crystal; space group; system; functional; surface energy per unit area [J/m^2]
FeCoNi; P3m1; (11-20) face, 3.7 Å film; DFT (PBEsol); 2.7
IrRhPd2; C2/m; (010) face, 5.4 Å film; PET-OMAD-S (machine-learned potential); 2.4
LaYO3; P-3m1; (11-20) face, 7.5 Å film; r²SCAN+D3(BJ)-ATM; 1.4
Ti3Pb; P63/mmc; (0001) surface, 7.1 Å film; r2SCAN meta-GGA; 1.6